Computed values

## a free-standing (210) film of 16 cation layers cut from rock salt (Fm-3m) MgO, 2×1 cell, with 4 H2O taken up on each face per 39 Å² cell
one-shot HSE06 on r2SCAN+rVV10 orbitals and geometries results
remark: not checked against measurements; sensitive to the arrangement of H; the k-mesh can miss a band edge
depth of the bulk conduction band minimum below the mean vacuum level of the two faces: -1.69 eV

## gaseous PtBr4, name: platinum tetrabromide
binary-encounter-Bethe (BEB) theory on Hartree-Fock orbitals with an ωB97M-V threshold results
remark: not checked against measurements; Hartree-Fock's electronic state may differ from DFT's; a ground state's spin is unsure
total ionization cross section at an incident electron energy of 70 eV: 19.8 Å²
total ionization cross section at an incident electron energy of 100 eV: 18.9 Å²
total ionization cross section at an incident electron energy of 200 eV: 14.6 Å²
total ionization cross section at an incident electron energy of 500 eV: 8.38 Å²
total ionization cross section at an incident electron energy of 1000 eV: 5.04 Å²

## clean monoclinic ZrO2(-111) surface, etch step *Zr + *OH + HF(g) → *Zr-F + H2O(g) (HF turning OH into H2O; once the site has reacted with 1 HF), 1.33 nm² cell
r2SCAN+rVV10 results
zero-point vibrational energy correction to the overall reaction energy, separated reactants to separated products: -0.01 eV

## the aqueous cleavage of the Si-Si bond of SiH2(OH)-SiH2PH2 (a cluster model of phosphorus-doped silicon) by HF2⁻, 3 further explicit waters, etchant at 1 mol/L, associative path
ωB97M-V/SMD//B3LYP-D4 results
remark: this method missed its lab check; the change with temperature is unreliable
Δ‡G at 80 °C (greatest increase from the reactants or any preceding local minimum): 77.5 kJ/mol
log10 of the per-bond transition state theory rate in s⁻¹ at 80 °C in 1 M etchant: 1.4

## IrCuAl2 (Cmme), r2SCAN structure, axes a < c < b
PBEsol + Boltzmann transport with a constant mean free path results
remark: not checked against measurements
orbital MR (B ⊥ I, Bλ = 100 T nm, three-axis average): 0.94 %
orbital MR (B ⊥ I, Bλ = 1000 T nm, three-axis average): 45 %
orbital contribution to the longitudinal magnetoresistance at Bλ = 100 T nm, averaged over x, y and z: 0.42 %
orbital contribution to the longitudinal magnetoresistance at Bλ = 1000 T nm, averaged over x, y and z: 11 %

## 4H polytype of SiC (P6₃mc) in which nitrogen occupies 0.781% of the carbon sites (3.8×10²⁰ dopants per cm³), periodic array of neutral dopants, site beside 4 Si (hexagonal), at the undoped r2SCAN lattice, site symmetry 3m, no spin-orbit coupling
LAK on r2SCAN geometries results
remark: the same calculation in HSE06 missed its lab check; another form is close in energy, and other methods may prefer it
rigid-band conductivity effective mass of the pure host at the same free-electron density: 0.422 m0
bare plasma frequency ωp of the pristine host under rigid-band n-type doping to the same carrier density: 1.11 eV

## wurtzite gallium nitride, point defect Si(N), net spin 0 μB at charge +3 and 1 μB at charge +2
DD-r2SCAN + one-dimensional multiphonon theory with HSE06 coupling results
remark: it has rearranged away from the named sites; one charge is never the lowest (negative U); the same atoms are lower as another defect; other routes probably dominate; such values missed their lab check badly, and real capture can be far faster
direct MPE electron capture cross section at 300 K (initial charge +3): 1.5e-23 cm²

## a regular Si-Si bond near the interface of nitrided SiO2 on Si(001), 1.2 Å into the Si from interface 1, total charge 0, reaction: Si-Si + H2 → Si-H + H-Si
r2SCAN+rVV10 results
remark: one path at one site in one model; not checked against measurements
forward energy barrier: 2.16 eV
reverse activation energy: 1.16 eV
energy of reaction (final minus initial state): 1.00 eV